First-principles data

YPt2Ge [No. 194], point defect Al(Pt), 1/16 substitution / DFT-HSE06 / density of states within about 0.4 eV of the Fermi level 0.288 states/eV per atom
BaRh3Ge2 [Imma], As substituting for Ge, 1 in 12 / HISS / density of states within about 0.4 eV of the Fermi level 0.268 states/eV per atom
Ta3Nb4C3N4 [No. 156], point defect S(N) (site 3 of 4), dopant: S, 25% / DFT-r2SCAN / density of states within about 0.4 eV of the Fermi level 0.386 states/eV per atom
Ba3Sc2TaO9 [P-3m1], neutral Sc-on-Ba antisite (site 1 of 2), 30-atom cell / DFT-PBEsol / density of states within about 0.4 eV of the Fermi level 0.447 states/eV per atom
CaLa2CoO6 [No. 148], point defect Sr(La), 1/8 substitution / DFT-PBEsol / density of states within about 0.4 eV of the Fermi level 0.392 states/eV per atom / spin polarisation near the Fermi level -92.52 % / net spin moment of the cell 5 μB / largest spin moment on one atom 0.925 μB
CuInSn2 [No. 123] / HSEsol / density of states within about 0.4 eV of the Fermi level 0.345 states/eV per atom
Pd2NiSn4 [No. 166], point defect Sb(Sn) (7-fold site), 1/16 substitution / DFT-HSE06 / density of states within about 0.4 eV of the Fermi level 0.304 states/eV per atom
Mg2Si [No. 129], neutral point defect O(i), supercell of 24 atoms / DFT-HSE06 / density of states within about 0.4 eV of the Fermi level 0.155 states/eV per atom
CaRh2Ge2 [No. 139], point defect Zr(Ca), 1/5 substitution / DFT-PBEsol / density of states within about 0.4 eV of the Fermi level 0.420 states/eV per atom
Ni5Sn [No. 155] / TM (remark: doubtful: the average over energy may be far from the value at the Fermi level itself, and can even change the other way) / density of states within about 0.4 eV of the Fermi level 1.424 states/eV per atom
Co2NiCu3 [No. 156], point defect Fe(Cu) (site 1 of 6), dopant: Fe, 16.7% / vdW-DF-cx / density of states within about 0.4 eV of the Fermi level 0.980 states/eV per atom / largest spin moment on one atom 2.327 μB
Cu2InSe2S [No. 9] / r2SCAN+D3(BJ) / density of states within about 0.4 eV of the Fermi level 0.466 states/eV per atom
WV2IrO8 [No. 44], point defect Sc(V) (site 2 of 2), 1/6 substitution / BLYP / density of states within about 0.4 eV of the Fermi level 0.330 states/eV per atom / spin polarisation near the Fermi level 71.52 % / net spin moment of the cell 6.571 μB / largest spin moment on one atom 1.562 μB
Sr2Pt4AlSi3 [No. 115], neutral point defect V(Pt) (site 3 of 3), supercell of 30 atoms / DFT-r2SCAN / density of states within about 0.4 eV of the Fermi level 0.419 states/eV per atom
HfZr3TiN5 [No. 107], point defect F(N) (next to 4 Hf and 2 Zr), 1/25 substitution / DFT-HSE06 / density of states within about 0.4 eV of the Fermi level 0.298 states/eV per atom
Sn3Ge7C2 [Cm], Sb substituting for Sn (site 1 of 3), 1 in 9 / r2SCAN+SOC / density of states within about 0.4 eV of the Fermi level 0.158 states/eV per atom
Nb [No. 229], point defect Gd(Nb), 1/32 substitution / DFT-PBEsol / density of states within about 0.4 eV of the Fermi level 1.412 states/eV per atom / spin polarisation near the Fermi level 0.55 % / net spin moment of the cell 7.596 μB / largest spin moment on one atom 7.049 μB
In2AlPAs2 [P-3m1], neutral P interstitial, 24-atom cell / DFT-HSE06 / density of states within about 0.4 eV of the Fermi level 0.188 states/eV per atom
Ni5S7O [No. 8] / DFT-PBEsol / density of states within about 0.4 eV of the Fermi level 0.595 states/eV per atom
VF3 [No. 221], neutral point defect Vac(F), supercell of 32 atoms / DFT-HSE06 / density of states within about 0.4 eV of the Fermi level 0.140 states/eV per atom / spin polarisation near the Fermi level 99.96 % / net spin moment of the cell 17 μB / largest spin moment on one atom 1.824 μB
MgAu3Cu [C2/c], Li substituting for Mg, 1 in 6 / r2SCAN+rVV10 / density of states within about 0.4 eV of the Fermi level 0.277 states/eV per atom
Pt2AuSn4 [No. 166] / DFT-PBEsol / density of states within about 0.4 eV of the Fermi level 0.342 states/eV per atom
AuZnGe [No. 216], point defect Ag(Au), 1/8 substitution / r2SCAN+rVV10 / density of states within about 0.4 eV of the Fermi level 0.268 states/eV per atom
D0c Pt3Al, point defect Mn(Al), 1/8 substitution / DFT-HSE06 (remark: doubtful: the cell's symmetry or starting geometry may have kept it from a lower structure) / density of states within about 0.4 eV of the Fermi level 0.481 states/eV per atom / spin polarisation near the Fermi level 2.83 %